According to PBEsol, an isolated sheet of TiSnSe$_4$ (-1% biaxial strain in its plane) has a WF of 5.7 eV.
According to PBEsol, an isolated sheet of HfVSe$_4$ has a WF of 5.3 eV.
At the PBEsol level, an isolated sheet of VS$_2$ (vanadium(IV) sulfide) (remark: doubtful: a missing or small moment may come from starting with too little spin, or none) shows a WF of 5.5 eV.
According to PBEsol, an isolated sheet of CoBr$_2$ (cobalt dibromide) has a WF of 5.7 eV.
According to WC, an isolated sheet of WReSSe$_3$ (-1.5% biaxial strain in its plane) (remark: doubtful) has a WF of 4.3 eV.
According to r²SCAN+SOC, an isolated sheet of NbWS$_2$Se$_2$ (+0.75% biaxial strain in its plane) (remark: doubtful) has a WF of 5.5 eV.
According to r²SCAN+rVV10, an isolated sheet of VFeCl$_6$ has a WF of 6.4 eV.
At the r²SCAN level, a sheet of HfTiSe2Te2 (remark: doubtful) shows a WF of 4.9 eV.
According to PBE, an isolated sheet of SnNb$_2$Te$_6$ has a WF of 4.7 eV.
At the PBEsol level, an isolated sheet of GeBi$_2$S$_4$ (remark: doubtful) shows a WF of 6.4 eV.
At the MS2 level, an isolated sheet of GeZrBi$_2$Br$_2$ shows a WF of 4.4 eV.
According to PBEsol, an isolated sheet of SbTe$_2$ (on the lattice of CoTe2) has a WF of 4.1 eV.
According to PBE, an isolated sheet of ZrSnSe$_2$Te$_2$ (+1.2% uniaxial strain along a shortest lattice vector) has a WF of 5.3 eV.
According to PBEsol, an isolated sheet of NbSSe (remark: doubtful) has a WF of 5.9 eV.
At the PBE level, a nanosheet of VWS4 shows a WF of 5.8 eV.
At the BLYP level, an isolated sheet of PtMoS$_4$ shows a WF of 5.0 eV.
According to PW91, a sheet of C (-1% uniaxial strain in its plane, at right angles to a shortest lattice vector) has a WF of 4.5 eV.
At the PBE level, a sheet of SnMoS4 (+2% biaxial strain in its plane) shows a WF of 6.0 eV.
At the PBEsol level, an isolated sheet of VSn$_2$PtS$_8$ (-1.6% biaxial strain in its plane) shows a WF of 6.1 eV.
According to r²SCAN, a sheet of SnSeTe (on the lattice of MoSeTe) (remark: doubtful) has a WF of 5.7 eV.
At the LDA level, an isolated sheet of NbSe$_2$ (niobium(IV) selenide) (+1.5% biaxial strain in its plane) shows a WF of 5.8 eV.
At the PBE level, an isolated sheet of Nb$_3$S$_4$Se$_2$ (remark: doubtful) shows a WF of 5.8 eV.
According to PBE, an isolated sheet of CoSBr has a WF of 5.5 eV.
According to PBE, an isolated sheet of Zr$_3$SnS$_8$ has a WF of 6.7 eV.